Computed values

AgReTe<sub>4</sub> (P2<sub>1</sub>/c, monoclinic) by r2SCAN+rVV10 → net magnetization 0.00 μB per atom
Hf<sub>2</sub>AlN MAX phase (0001) surface by PET-MAD, on structures that it relaxed and DFT didn't (remark: on the Al side of (0001), nearest to Al) → energy barrier for H<sub>2</sub>O(ads) dissociation from a machine learning force field (MLFF), with structures optimised by the same model 0.43 eV, energy of the H<sub>2</sub>O dissociation transition state, optimised and evaluated with a machine-learned interatomic potential -0.35 eV